SiH$_2$I adsorbed on silicon-terminated CoSi$_2$(111) after deposition of 16.1 at./nm² of silicon (1.12 nm² cell) was studied in RPBE//rev-vdW-DF2 (remark: the same calculation in rev-vdW-DF2 missed its lab check on clean surfaces), where its formation energy (against SiH4(g), HI(g) and H2(g)) equals -0.90 eV and its change in adsorption energy from the clean surface (positive if weaker) equals 0.18 eV.
Within r2SCAN ΔSCF on r2SCAN+rVV10 geometries, an N atom (bonded to 2 H and 2 C) of intact adsorbed HNMe2 on (111)-oriented TiN with O on every N site of the next growth layer and H attached to one of every three such O atoms (coverage 1.08 per nm²) (remark: not checked against measurements; an idealized termination; at best metastable, as a reacted form is lower) is found to have an initial-state part of the N 1s shift (relative to N bonded to H and 2 C in gaseous HNMe2, after adding the adsorbate-free surface's work function) of 2.39 eV.
Within r2SCAN meta-GGA, W on Ga's site with added H near the interface of amorphous HfO2 on amorphous InGaZnO4 (2.8 Å into the amorphous InGaZnO4 from interface 1) (remark: one site in one model; shallow levels aren't counted; includes a wider rearrangement of the stack) is found to have a stable charge across the gap of amorphous InGaZnO4 of 4 e.
Within DD-PBE0 on r2SCAN geometries, amorphous Al$_2$O$_3$ with one added Co atom (charge +2, mean over cells) (remark: not checked against measurements; a learned potential made the glass) is found to have a barrier to migrate 10 Å from its lowest site of 2.93 eV.
a 2-atom Ir cluster on chlorinated monoclinic HfO2(-111), with 2.3 terminal Cl and 6.9 bridging Cl per nm² (lowest form found, including any reaction with the surface) was studied in DFT (PBEsol) (remark: the same calculation in r2SCAN+rVV10 missed its lab check; may include a change of the surface itself; it reacts with the surface, and a lower structure may well be missing), where its binding energy per atom against isolated adatoms (positive if bound) equals 0.67 eV, its energy per atom relative to the bulk metal equals 2.78 eV and its binding energy per atom against free atoms (positive if bound) equals 5.60 eV.
Within LAK on r2SCAN geometries, crystalline InGaZnO$_4$ (R3m) containing 4.9×10²⁰ cm⁻³ of substitutional Sn on 4% of the Ga positions (crystal with Ga and Zn in separate layers, periodic array of neutral dopants, at the undoped r2SCAN lattice, no spin-orbit coupling) (remark: not checked against measurements) is found to have a Fermi level above the conduction band edge (undoped host with as many electrons in jellium) of 0.763 eV.
a-CaSi (melt-quenched) was studied in DFT (PBEsol) (remark: a learned potential made the glass), where its density equals 2.30 g/cm³ and its volume change from the Cmcm crystal with as many atoms (uncertain by 0.5 points or more) equals 6.8 %.
the reaction Cu(acac)2* → Cu(acac)* + acac* on Al-terminated θ-CuAl2(001) precovered with 2.7 C2H5 per nm² (1.83 nm² cell, acac: acetylacetonate) was studied in optB88-vdW//rev-vdW-DF2 (remark: the same calculation in rev-vdW-DF2 missed its lab check on clean surfaces' barriers; the saddle has no imaginary mode on a rigid slab; the surface itself rearranges), where its energy of the transition state relative to the gas-phase reactant equals -4.58 eV.